[HSE06] tetragonal CuFeSe2 [P-42m], Pt on the Cu site (6-fold site), 1 in 8 (remark: doubtful): largest on-site spin moment = 3.615 Bohr magnetons
[HSE06] Mg3Ni2O6 [I4/mmm]: largest on-site spin moment = 0.783 Bohr magnetons